| Compound | Symmetry | measured | Functional | Result |
|---|---|---|---|---|
| Li2ICl | P-4m2 | - | r2SCAN+rVV10 | V/N 25.5 Å³/atom |
| monoclinic bismuth manganite | C2/c | - | DFT-HSE06 | E_f -1.45 eV atom⁻¹ |
| CeNPSn | R-3m | - | r2SCAN+rVV10 | E_f -1.06 eV atom⁻¹ |
| HfMnNi2 | Fm-3m | - | DFT-r2SCAN | max. atomic moment 3.94 Bohr magnetons; magnetization 1.01 T; absolute spin polarisation at the Fermi level 13 %; energy advantage of parallel spin alignment over the best alternative arrangement 21 meV per magnetic atom |
| FeBe5 | F-43m | - | DFT-PBE | shear modulus of elasticity 120 GPa; modulus of elasticity 281 GPa |
| B3Os | P-6m2 | - | DFT-r2SCAN | net magnetization 0.00 μ_B/atom |
| LaCo2 | I41/amd | - | DFT-r2SCAN | E_f 0.06 eV atom⁻¹ |
| CaCl4Na2 | Imma | - | TASK | calculated band-gap energy 7.72 eV |
| B2GdH4Nb2 | Cmmm | - | DFT-r2SCAN | V/N 9.3 Å³/atom |
| Li2NiMnO4 | Imma | - | DFT-r2SCAN | net magnetization 0.12 μ_B/atom |
| CoF4Na | Fdd2 | - | a study of an altermagnet's splitting in HSE06 (with r2SCAN+U's k-mesh correction) | average altermagnetic spin splitting (HSE06) 0.049 eV |
| NaAlVO4 | Cmc21 | - | r2SCAN+U | V/N 9.4 Å³/atom |
| RhSbSe | P213 | - | DFT-PBE | net magnetization 0.00 μ_B/atom |
| Ba2FFeP2 | P-4m2 | - | r2SCAN linear response, Monte Carlo | T_N (linear response) 686 K |
| NaLaNbMoO6 | P21 | - | DFT-r2SCAN | V/N 12.6 Å³/atom |
| Br2Ca2Po | R-3m | - | rev-vdW-DF2 | calculated offset of the lowest direct gap above the band gap Eg in a free-standing single layer 0.37 eV; IP of the freestanding monolayer 5.45 eV; ΔE_vac across an isolated layer 0.00 eV; calculated band gap increase from bulk to freestanding monolayer 0.10 eV; total magnetic moment per area of an isolated single layer 0 μB per nm² |
| Li2CdGeS4 | Pmn21 | band gap = 3.1 eV | DFT-r2SCAN | calculated lowest direct bandgap 2.83 eV |
| rhodium oxyhydroxide (RhO(OH)) | Pmn2_1 | - | optB86b-vdW | V/N 8.3 Å³/atom |
| HfLa3Sb5 | P6_3/mcm | - | DFT-r2SCAN | ρ 7.72 g/cm3; energy relative to competing phases -18 meV per atom; cohesive energy Ec 4.63 eV atom⁻¹; electronic density of states at the Fermi level N(EF) 0.30 per eV per atom |
| CrVO4-type InPO4 | Cmcm | band gap = 3.8 eV | r2SCAN0 | calculated band-gap energy 5.86 eV |
| GeLi4N4Th | P2_1/m | - | DFT-HSE06 | calculated band-gap energy 2.80 eV |
| B6PaUW2 | P-6m2 | - | DFT-PBE | net magnetization 0.00 μ_B/atom |
| FNTa | P2_1/c | - | DFT-r2SCAN | ρ 10.39 g/cm3; energy relative to competing phases 208 meV per atom; cohesive energy Ec 6.51 eV atom⁻¹; electronic density of states at the Fermi level N(EF) 0.34 per eV per atom |
| Cd2Ni | P4/mmm | - | DFT-r2SCAN | bulk modulus K 86 GPa |